DFT results

At the r2SCAN level, Ge2 Pt3 in Pnma, no. 62 shows a highest lattice vibrational frequency of 246 cm-1, a mean vibrational frequency of 127 cm-1, a Debye characteristic temperature from the first moment of the phonon spectrum of 245 K, a widest phononic band gap of 0 cm-1, a zero-point vibrational energy (ZPVE) of 23.7 meV/atom and a specific heat at constant volume at 298 K of 0.164 kJ/(kg K).
At the r2SCAN level, Cr2 Mo1 Si6 in C222, no. 21 shows a highest lattice vibrational frequency of 498 cm-1, a highest Γ-point LO phonon wavenumber of 498 cm-1, a mean vibrational frequency of 316 cm-1, a Debye characteristic temperature from the first moment of the phonon spectrum of 606 K, a widest phononic band gap of 0 cm-1 and a zero-point vibrational energy (ZPVE) of 58.7 meV/atom.
According to r2SCAN, CuVF6 in P-1 has a highest lattice vibrational frequency of 767 cm-1, a highest Γ-point LO phonon wavenumber of 767 cm-1, a mean vibrational frequency of 302 cm-1, a Debye characteristic temperature from the first moment of the phonon spectrum of 580 K, a widest phononic band gap of 13 cm-1 and a zero-point vibrational energy (ZPVE) of 56.2 meV/atom.
At the r2SCAN level, barylite-1O (BaBe₂Si₂O₇) shows a highest lattice vibrational frequency of 1101 cm-1, a highest Γ-point LO phonon wavenumber of 1097 cm-1, a mean vibrational frequency of 526 cm-1, a Debye characteristic temperature from the first moment of the phonon spectrum of 1009 K, a widest phononic band gap of 22 cm-1 and a zero-point vibrational energy (ZPVE) of 97.8 meV/atom.
According to r2SCAN, N6 Ta5 in P6₃/mcm, no. 193 has a highest lattice vibrational frequency of 684 cm-1, a mean vibrational frequency of 378 cm-1, a Debye characteristic temperature from the first moment of the phonon spectrum of 725 K, a widest phononic band gap of 203 cm-1, a zero-point vibrational energy (ZPVE) of 70.3 meV/atom and a specific heat at constant volume at 298 K of 0.204 kJ/(kg K).
At the r2SCAN level, Ba2Cu(OH)6 in P21/c shows a highest lattice vibrational frequency of 3719 cm-1, a highest Γ-point LO phonon wavenumber of 3719 cm-1, a mean vibrational frequency of 831 cm-1, a Debye characteristic temperature from the first moment of the phonon spectrum of 1595 K, a widest phononic band gap of 2334 cm-1 and a zero-point vibrational energy (ZPVE) of 154.6 meV/atom.
According to r2SCAN, Co7 Ni1 Si16 in Fm3̄m, no. 225 has a highest lattice vibrational frequency of 405 cm-1, a mean vibrational frequency of 296 cm-1, a Debye characteristic temperature from the first moment of the phonon spectrum of 567 K, a widest phononic band gap of 0 cm-1, a zero-point vibrational energy (ZPVE) of 55.0 meV/atom and a specific heat at constant volume at 298 K of 0.545 kJ/(kg K).
At the r²SCAN+rVV10 level, copper antimony ditelluride (CuSbTe₂) in Pnma, no. 62 shows a highest lattice vibrational frequency of 183 cm-1, a mean vibrational frequency of 110 cm-1, a Debye characteristic temperature from the first moment of the phonon spectrum of 210 K, a widest phononic band gap of 0 cm-1, a zero-point vibrational energy (ZPVE) of 20.4 meV/atom and a specific heat at constant volume at 298 K of 0.220 kJ/(kg K). Measurements on CuSbTe2 (phase not stated) find a Debye temperature of 175 K.
At the r2SCAN level, SrHf4(AsO4)6 in R-3 shows a highest lattice vibrational frequency of 1034 cm-1, a highest Γ-point LO phonon wavenumber of 1034 cm-1, a mean vibrational frequency of 397 cm-1, a Debye characteristic temperature from the first moment of the phonon spectrum of 762 K, a widest phononic band gap of 294 cm-1 and a zero-point vibrational energy (ZPVE) of 73.8 meV/atom.
At the r2SCAN level, Be1 Cd1 S2 in P4̄m2, no. 115 shows a highest lattice vibrational frequency of 580 cm-1, a highest Γ-point LO phonon wavenumber of 580 cm-1, a mean vibrational frequency of 268 cm-1, a Debye characteristic temperature from the first moment of the phonon spectrum of 513 K, a widest phononic band gap of 19 cm-1 and a zero-point vibrational energy (ZPVE) of 49.8 meV/atom.
According to r²SCAN+U, La2 O6 Sc1 V1 in P2₁/c, no. 14 has a highest lattice vibrational frequency of 689 cm-1, a mean vibrational frequency of 317 cm-1, a Debye characteristic temperature from the first moment of the phonon spectrum of 609 K, a widest phononic band gap of 80 cm-1, a zero-point vibrational energy (ZPVE) of 59.0 meV/atom and a specific heat at constant volume at 298 K of 0.428 kJ/(kg K).
At the r²SCAN+rVV10 level, Ba5 O1 Se4 in I4, no. 79 shows a highest lattice vibrational frequency of 316 cm-1, a highest Γ-point LO phonon wavenumber of 301 cm-1, a mean vibrational frequency of 107 cm-1, a Debye characteristic temperature from the first moment of the phonon spectrum of 206 K, a widest phononic band gap of 42 cm-1 and a zero-point vibrational energy (ZPVE) of 19.9 meV/atom.
According to r²SCAN+U, quadruple perovskite LaCu₃Fe₄O₁₂ has a highest lattice vibrational frequency of 627 cm-1, a highest Γ-point LO phonon wavenumber of 594 cm-1, a mean vibrational frequency of 359 cm-1, a Debye characteristic temperature from the first moment of the phonon spectrum of 690 K, a widest phononic band gap of 15 cm-1 and a zero-point vibrational energy (ZPVE) of 66.9 meV/atom.
At the r²SCAN+rVV10 level, Bi4Te5Se in C2/m (remark: has imaginary modes; may be too low, without LO-TO splitting) shows a highest lattice vibrational frequency of 153 cm-1.
According to r2SCAN, nitratine (NaNO3) in R-3c has a highest lattice vibrational frequency of 1487 cm-1, a highest Γ-point LO phonon wavenumber of 1487 cm-1, a mean vibrational frequency of 509 cm-1, a Debye characteristic temperature from the first moment of the phonon spectrum of 977 K, a widest phononic band gap of 450 cm-1 and a zero-point vibrational energy (ZPVE) of 94.7 meV/atom.
At the r2SCAN level, Cu1 S4 Y1 Zr1 in Imma, no. 74 (remark: may be too low, without LO-TO splitting) shows a highest lattice vibrational frequency of 361 cm-1.